formula; space group; case; theory; remark; result
rhombohedral Pb₉Si (lead silicide); No. 160; -; GGA-PBE; doubtful; DOS within ~0.2 eV of EF 0.247 states/eV per atom
rhombohedral Co₂PtCu₄ intermetallic; No. 160; -3.6% biaxial strain parallel to (0001); GGA-PBE; -; total magnetic moment per atom 0.46 Bohr magnetons per atom
orthorhombic In₂AlPAs₂; No. 44; shear strain of +1.5% between the [010] and [001] directions; rev-vdW-DF2; -; "energy relative to the unstrained structure 0.750 meV/atom; shearing stress 0.611 GPa"
trigonal InGa₃Se₃S; No. 156; +2% biaxial (0001) strain at constant perpendicular cell length; r2SCAN+D3(BJ); -; "mean NN distance 2.486 Å; smallest first-neighbour distance of gallium 2.418 Å; distance from gallium to the furthest atom in its first coordination sphere 2.619 Å"
cubic BaPbTi₂O₆ (barium lead titanium oxide); No. 225; P = 8 GPa; GGA-PBEsol; -; "unit-cell parameter a 7.796 Å; D_calc 7.516 g/cc; mean NN distance 2.111 Å; smallest first-neighbour distance of oxygen 1.949 Å; distance from oxygen to the furthest atom in its first coordination sphere 1.949 Å; relative volume variation -3.869 %"
monoclinic ordered Cd₀.₅Hg₀.₅I₂; No. 12; -; RPBE; -; calculated bandgap 1.28 eV
monoclinic Al₄PAs₂Sb; No. 8; -; PBE+D3(BJ); -; volume per atom 23.6 Å³/atom
trigonal InGa₂P₃ (indium gallium phosphide); No. 156; -1.2% biaxial strain parallel to (11-20); GGA-PBE; -; "energy relative to the unstrained structure 3.127 meV/atom; mean in-plane stress σ∥ (positive = tensile) -1.860 GPa"
TlSe-type In₀.₅Ga₀.₅Se; -; -; r²SCAN; -; ΔEf -0.59 eV per atom
monoclinic TaTe₂; No. 12; under uniaxial strain of -1% in the [100] direction; DFT-LDA; -; DOS within ~0.2 eV of EF 0.360 states/eV per atom
rhombohedral PtGeSTe; No. 160; -; GGA-PBEsol; -; "DOS within ~0.2 eV of EF 0.504 states/eV per atom; ⟨vF⟩ 8.408 10⁵ m/s"
cubic perovskite LaTiO₃; -; +2.4% biaxial strain parallel to (001); r²SCAN; -; "DOS within ~0.2 eV of EF 0.421 states/eV per atom; mean in-plane stress σ∥ (positive = tensile) 7.732 GPa"
tetragonal ordered Sn₀.₁Si₀.₉; No. 119; -; PW91; -; calculated bandgap 0.32 eV
tetragonal Te₃MoO₁₂; No. 75; constrained to the W₃MoO₁₂ lattice; r²SCAN; -; calculated bandgap 0.89 eV
Sn5C3; R3m; at 2 GPa; SevenNet-0 (machine-learned potential); -; volume per atom 18.5 Å³/atom
tetragonal TaCrN₂ (tantalum chromium nitride); No. 123; -; PET-OMat-S (machine-learned potential); -; ΔEf -0.74 eV per atom